At the LDA level, F6 Li1 Na1 Ti1 (No. 149) shows a bulk elastic modulus of 71 GPa.